Simulation summary

crystal  space group  system  method  n_BSE(589 nm)
HfSnO4  Cmmm  -4.5% biaxial strain in the (001) plane  HSE06+BSE  2.068